With r2SCAN+rVV10, we obtain for the reaction HF(g) → HF(surface, split or whole) on HF-adsorbed AlN(10-10) (surface density 2.2 HF nm⁻², no preadsorbed species) (lateral cell area of 0.93 nm²) (remark: not checked against measurements) a mean reaction energy (from zero up to this coverage) of -3.92 eV and a mean reaction energy (from 1.1 per nm² up to this coverage) of -4.16 eV. With r2SCAN+rVV10, we obtain for the reaction HCl(g) → HCl(surface, split or whole) on HCl-adsorbed InP(110) (surface density 2.0 HCl nm⁻², no preadsorbed species) (lateral cell area of 1.47 nm²) (remark: this method missed its lab check on metals) a mean reaction energy (from zero up to this coverage) of -1.66 eV and a mean reaction energy (from 0.7 per nm² up to this coverage) of -1.72 eV.